FeCuSb2 [P-3m1]; r²SCAN; electronic density of states at the Fermi level N(E$_F$) 0.51 per eV per atom
Ta$_8$Tc [No. 139]; r²SCAN; electronic density of states at the Fermi level N(E$_F$) 0.91 per eV per atom
WPt$_5$ [No. 189]; r²SCAN; electronic density of states at the Fermi level N(E$_F$) 1.03 per eV per atom
LaPt$_2$Al$_3$ [No. 12]; r²SCAN; electronic density of states at the Fermi level N(E$_F$) 0.45 per eV per atom
Pd$_3$Cu$_4$Au [No. 123]; r²SCAN; electronic density of states at the Fermi level N(E$_F$) 0.25 per eV per atom
BaFeIrAs2 [I-4m2]; r²SCAN; electronic density of states at the Fermi level N(E$_F$) 0.65 per eV per atom
Sr$_2$CrN$_3$ [No. 63]; r²SCAN; electronic density of states at the Fermi level N(E$_F$) 0.33 per eV per atom
LaNiP [No. 109]; r²SCAN; electronic density of states at the Fermi level N(E$_F$) 0.48 per eV per atom
K$_3$SrCe$_2$S$_6$ [No. 12]; r2SCAN+rVV10; electronic density of states at the Fermi level N(E$_F$) 0.90 per eV per atom
Pd$_4$Ag$_3$Au$_4$ [No. 71]; r²SCAN; electronic density of states at the Fermi level N(E$_F$) 0.36 per eV per atom
Y4Sb3Se [Cmmm]; r2SCAN+rVV10; electronic density of states at the Fermi level N(E$_F$) 0.23 per eV per atom
Hf$_4$BiAsP$_2$ [No. 187]; r²SCAN; electronic density of states at the Fermi level N(E$_F$) 0.21 per eV per atom
LaY$_2$Rh$_9$ [No. 166]; r²SCAN; electronic density of states at the Fermi level N(E$_F$) 0.91 per eV per atom
MgPd$_2$In [No. 123]; r²SCAN; electronic density of states at the Fermi level N(E$_F$) 0.36 per eV per atom
La$_2$YAg$_2$ [No. 127]; r²SCAN; electronic density of states at the Fermi level N(E$_F$) 1.15 per eV per atom
PdCuAgAu [No. 99]; r²SCAN; electronic density of states at the Fermi level N(E$_F$) 0.27 per eV per atom
YNiSi [I41md]; r²SCAN; electronic density of states at the Fermi level N(E$_F$) 0.62 per eV per atom
BaMo$_3$As$_3$ [No. 176]; r²SCAN; electronic density of states at the Fermi level N(E$_F$) 0.61 per eV per atom
LiPt$_7$ [No. 225]; r²SCAN; electronic density of states at the Fermi level N(E$_F$) 1.09 per eV per atom
V4CrFe [C2/m]; r²SCAN; electronic density of states at the Fermi level N(E$_F$) 0.55 per eV per atom
InSn$_2$S$_4$ [No. 65]; r²SCAN; electronic density of states at the Fermi level N(E$_F$) 0.26 per eV per atom
V$_2$Mo$_6$Cr [No. 164]; r²SCAN; electronic density of states at the Fermi level N(E$_F$) 0.53 per eV per atom
AgPtSe$_4$ [No. 74]; r2SCAN+rVV10; electronic density of states at the Fermi level N(E$_F$) 0.32 per eV per atom
Rh$_3$Ir$_2$Pt$_3$ [No. 71]; r²SCAN; electronic density of states at the Fermi level N(E$_F$) 1.22 per eV per atom